Simulation summary

* (100)-oriented orthorhombic HgZnS2 surface (Pmn21, No. 31), 9.8 Å slab: DFT (PBEsol) IP 5.79 eV
* (100)-oriented tetragonal CaMgGa2Al surface (I-4m2, No. 119), 4.2 Å slab: r2SCAN meta-GGA (remark: doubtful) electron work function 3.33 eV
* (100)-oriented orthorhombic YbAu3 surface (Pmmn, No. 59), 7.4 Å slab: DFT (PBEsol) (remark: doubtful) electronic DOS in a window of about ±0.2 eV centered on the Fermi energy 3.052 states/eV per atom
* anti-Ruddlesden–Popper Ca4Bi2O, selenium substituting for bismuth, 1 of 10 replaced: DFT-LDA (remark: doubtful: it includes the strain energy of another functional's geometry) substitutional energy -0.70 eV
* HfZrO4 (I41md), neutral Hf-on-Zr antisite, 48-atom cell: mTASK calculated maximum gap around the Fermi energy 5.781 eV, calculated electronic gap between occupied and empty levels 5.781 eV
* Ti4Ir7Si6 (Im-3m), Ta substituting for Ti, 1 in 8: vdW-DF-cx (remark: doubtful: it includes the strain energy of another functional's geometry) substitutional energy 1.31 eV
* α-Cu3V2O8 (P-1, No. 2), ruthenium substituting for vanadium, 1 of 4 replaced: DFT (PBEsol) (remark: doubtful: the moment doesn't fit the electron count, so bands are partly filled on this k-mesh) electronic DOS in a window of about ±0.4 eV centered on the Fermi energy 0.403 states/eV per atom, degree of spin polarisation around E_F -4.66 %, net magnetic moment of the simulation cell (spin only) 0.877 Bohr magnetons, largest atomic spin magnetic moment 0.494 Bohr magnetons
* (110)-oriented tetragonal Ti4Al5 surface (I4/mmm, No. 139), 18.3 Å slab: HISS (remark: doubtful: it includes the strain energy of another functional's geometry) E_surf 2.02 J m-2
* tetragonal Ti2InGa (P4/mmm, No. 123): SevenNet-l3i5 (machine-learned potential) enthalpy of formation -0.33 eV/atom
* CoTeO3 (Pnma): DFT (PBEsol) (remark: not the ground state) largest atomic spin magnetic moment 2.491 Bohr magnetons
* trigonal Hf2VC3 (P-3m1, No. 164): PET-OMat-S (machine-learned potential) Voigt–Reuss–Hill shear modulus 174.2 GPa, Young's modulus E in the Hill approximation 423.6 GPa, elastic stiffness coefficient c11 472.3 GPa, elastic stiffness coefficient c12 135.3 GPa, elastic stiffness coefficient c13 140.9 GPa, elastic stiffness coefficient c33 454.8 GPa
* trigonal ScInN2 (P3m1, No. 156): r2SCAN+D3(BJ)-ATM hole effective mass m_h* harmonically averaged over directions 0.557 m0
* (010)-oriented monoclinic CaY3Bi4 surface (P2/c, No. 13), 8.8 Å slab: HSEsol electronic DOS in a window of about ±0.2 eV centered on the Fermi energy 0.315 states/eV per atom
* (100)-oriented tetragonal ScCoFeGe2 surface (I-4m2, No. 119), 3.9 Å slab: DFT-LDA electronic DOS in a window of about ±0.2 eV centered on the Fermi energy 0.900 states/eV per atom, degree of spin polarisation around E_F -28.79 %, largest atomic spin magnetic moment 1.683 Bohr magnetons
* monoclinic Sc2In3GaN6 (Cm, No. 8), arsenic substituting for nitrogen (site 6 of 6), 1 of 24 replaced: r2SCAN meta-GGA length of lattice vector a 10.22 Å, unit cell dimension b 4.637 Å, cell length c 6.503 Å, avg. dopant–NN distance (6 neighbors) 2.514 Å, change in average atomic volume 4.692 %
* orthorhombic Ag2La4HgSn (Pmmm, No. 47): HSE06 hybrid DFT electronic DOS in a window of about ±0.4 eV centered on the Fermi energy 0.750 states/eV per atom
* (110)-oriented monoclinic RbTlS surface (C2/m, No. 12), 4.2 Å slab: PET-OMat-S+D3(BJ) (machine-learned potential) E_surf 0.21 J m-2
* (010)-oriented orthorhombic Ti2NbAl3 surface (Cmmm, No. 65), 11.9 Å slab: optB86b-vdW electronic DOS in a window of about ±0.2 eV centered on the Fermi energy 0.776 states/eV per atom
* B1 SrO, silicon substituting for oxygen, 1 of 16 replaced: PBEsol+D3(BJ) net magnetic moment of the simulation cell (spin only) 2 Bohr magnetons, largest atomic spin magnetic moment 1.005 Bohr magnetons
* tetragonal Y4SiSb2 (I-42d, No. 122), lutetium substituting for yttrium, 1 of 16 replaced: DFT (PBEsol) electronic DOS in a window of about ±0.4 eV centered on the Fermi energy 0.775 states/eV per atom
* Pd2Te2SeS, boron substituting for selenium in a sheet, 1 of 4 replaced: DFT-LDA (remark: doubtful: it includes the strain energy of another functional's geometry) substitutional energy 2.66 eV
* trigonal HfSTe (P-3m1, No. 164), iodine substituting for tellurium, 1 of 8 replaced: DFT-LDA electronic DOS in a window of about ±0.4 eV centered on the Fermi energy 0.340 states/eV per atom
* Sc3Ir2Ni (P4/mmm), (101) surface, 12.0 Å film: r2SCAN-L electronic DOS in a window of about ±0.2 eV centered on the Fermi energy 0.449 states/eV per atom
* (100)-oriented tetragonal YCuBi2 surface (P4/nmm, No. 129), 4.5 Å slab: DFT (PBEsol) electron work function 4.00 eV